r2SCAN gives the (011) surface of Ca2MgPd2 in Immm a workfunction of 2.95 eV.